First-principles data

## Pb3CdTe4 (Pm-3m), +2.4% (001) biaxial strain, out-of-plane dimension fixed
DFT (PBEsol) results
remark: doubtful: the k-mesh, or the interpolation on it, may be too coarse
density of states within about 0.2 eV of the Fermi level: 0.106 states/eV per atom

## TaMoW2N4 (P3m1), under uniaxial strain of -1.2% in the [1-100] direction
SevenNet-l3i5 (machine-learned potential) results
volume: 10.5 Å³ per atom

## CuSrSb (P6_3/mmc), under uniaxial strain of -1% in the [0001] direction
PET-MAD-S 1.6 (machine-learned potential) results
energy relative to the unstrained cell: 0.524 meV/atom
uniaxial stress, positive in tension: -0.614 GPa

## ordered Hf0.25Zr0.5Ti0.25O2 (R-3m)
DFT (PBEsol) results
volume: 10.3 Å³ per atom

## ordered MnS0.5Te0.5 (R-3m), under uniaxial strain of +2.4% in the [0001] direction
SCAN results
remark: doubtful
density of states within about 0.2 eV of the Fermi level: 0.102 states/eV per atom

## TiGeSi (C2/c), +0.8% biaxial strain parallel to (001)
DFT (PBEsol) results
longest distance from Si to its first shell of neighbours: 2.845 Å
strain normal to the (001) plane: -0.238 %

## GaBN2 (P3m1)
SCAN results
formation energy: -0.49 eV per atom

## Pb2CuTeO6 (I4/m), +2% biaxial strain in the (001) plane
DFT (r2SCAN) results
calculated band gap: 0.67 eV

## niobium phosphide (P-6m2)
DFT (PBE) results
density of states within about 0.2 eV of the Fermi level: 0.277 states/eV per atom
mean Fermi velocity: 3.014 10⁵ m/s

## silver chloride, nanosheet
PBEsol+D3(BJ) results
electron affinity: 4.87 eV

## TiMo2ReS8 (Imm2), -0.5% uniaxial strain along [100]
PBE+D3(BJ) results
lattice constant a: 3.140 Å
lattice constant b: 23.86 Å
lattice constant c: 5.513 Å
density: 5.487 g/cm³
mean distance to the nearest neighbour: 2.387 Å
shortest distance from Ti to its first shell of neighbours: 2.381 Å

## Al2Ir (P4/mmm), under uniaxial strain of +1% in the [110] direction
revTPSS results
density of states within about 0.2 eV of the Fermi level: 0.331 states/eV per atom
mean Fermi velocity: 8.270 10⁵ m/s

## GaScMgO4 (R3m), -1.6% biaxial strain parallel to (0001)
DFT (LDA) results
remark: doubtful
hole mass (harmonic mean over directions): 1.462 m_e

## GaGe (I-4m2)
PBE+SOC results
formation energy: 0.14 eV per atom

## LuAgK2Cl6 (Fm-3m), at 4 GPa
DFT (PBE) results
volume: 26.6 Å³ per atom

## ordered Sn0.0625Si0.4375Ge0.5 (P-4m2)
PW91 results
volume: 23.0 Å³ per atom